First-principles data

Within HSE06, the Cl–As complex (Cl<sub>C</sub>–As<sub>Si</sub>) in 4H-silicon carbide (on the hexagonal site of Si and the quasi-cubic site of C, net spin 0 μB at charge +2 and 1 μB at charge +1, in a metastable form at charge +1) is found to have a transition level above valence band (+2/+1) of 2.40 eV and a transition level below conduction band (+2/+1) of 0.74 eV.
Within HSE06, Li replacing Ga in ordered Ga<sub>0.75</sub>Al<sub>0.25</sub>P [P-43m] (an ordered alloy) (remark: may be too deep) is found to have a transition level above valence band (0/-1) of 0.28 eV, a transition level below conduction band (0/-1) of 2.00 eV, a transition level above valence band (-1/-2) of 0.67 eV and a transition level below conduction band (-1/-2) of 1.61 eV.
Within DD-r2SCAN, Si on Hf's site next to interstitial H in HfSiO4 [I41/amd] (in its lowest form at each charge) (remark: not checked against measurements) is found to have a transition level above valence band (+2/+1) of 1.07 eV, a pressure coefficient of the transition level's height above the valence band (+2/+1) of -10 meV/GPa and a pressure coefficient of the transition level's depth below the conduction band (+2/+1) of 34 meV/GPa.
P on Ge's site next to a vacancy of Ge in zinc-blende SiGe [F-43m] (an ordered alloy, net spin 0 μB at charge +1 and 1 μB at charge 0, in a metastable form at charge 0) was studied in HISS (remark: the same atoms are lower as another defect; this method missed its lab check), where its transition level above valence band (+1/0) equals 0.22 eV and its transition level below conduction band (+1/0) equals 1.13 eV.
As replacing Ge in tetragonal germania (net spin 1 μB at charge 0 and 0 μB at charge -1) was studied in DD-r2SCAN (remark: one charge is never the lowest (negative U)), where its transition level above valence band (0/-1) equals 4.07 eV and its transition level below conduction band (0/-1) equals 0.93 eV.
W in an interstitial position in B-niobium(V) oxide was studied in HSE06 (remark: a lower state may be missing; spin-orbit coupling matters here, and is left out; less sure for a partly filled d or f shell; an unsure finite-size correction; a charge may not be stable; the host's gap is unsure; the guest may have taken a host atom's site; this method missed its lab check), where its transition level above valence band (+6/+5) equals 2.71 eV and its transition level below conduction band (+6/+5) equals 1.37 eV.
Within DD-r2SCAN, the Si–Mg complex (Si<sub>Al</sub>–Mg<sub>Al</sub>) in theta-aluminum oxide (in its lowest form at each charge) (remark: the pair may not be bound; not checked against measurements) is found to have a transition level above valence band (0/-2) of 7.95 eV, a pressure coefficient of the transition level's height above the valence band (0/-2) of 20 meV/GPa and a pressure coefficient of the transition level's depth below the conduction band (0/-2) of 25 meV/GPa.
Within r2SCAN+rVV10 on r2SCAN geometries, an added cobalt atom in sp²-hybridized amorphous BN (mean over cells' lowest sites) (remark: not checked against measurements; the glass is a bond-switching model; the guest binds to a flaw of the glass in some cells) is found to have a transition level above valence band (+1/-1) of 0.88 eV.
Within HSE06, Sn replacing Sb in orthorhombic antimony sulfide (on the 4c site with 5 S neighbours at a mean 2.70 Å) (remark: not checked against measurements) is found to have a transition level above valence band (+1/-1) of 0.64 eV and a transition level below conduction band (+1/-1) of 1.19 eV.
Pt in an interstitial position in cubic boron arsenide was studied in G₀W₀@r2SCAN + r2SCAN relaxation energies (remark: a lower state may be missing; spin-orbit coupling matters here, and is left out; less sure for a partly filled d or f shell; not converged with the cell's size; not checked against measurements), where its transition level above valence band (+1/0) equals 0.33 eV.
Pd on Ga's site in CuAu-I ordered InGaAs2 [P-4m2] (net spin 0 μB at charge +1 and 1 μB at charge 0) was studied in HSE06, where its transition level above valence band (+1/0) equals 0.05 eV and its transition level below conduction band (+1/0) equals 0.58 eV.
P replacing Ga in ordered Ga<sub>0.5</sub>Al<sub>0.5</sub>Sb [P-4m2] (an ordered alloy) was studied in DD-RSH-CAM (remark: a charge may not be stable; spin-orbit coupling matters here, and is left out), where its transition level above valence band (+2/+1) equals 0.27 eV and its transition level below conduction band (+2/+1) equals 0.90 eV.